## solid FeCl₂ (C2/m), etch reaction FeCl2(s) + 2 Hacac(g) → Fe(acac)2(g) + 2 HCl(g)
HSE06-D3(BJ)//r²SCAN+rVV10 results
remark: only r2SCAN+rVV10 has a lab check's verdict
overall reaction energy per atom removed: 1.94 eV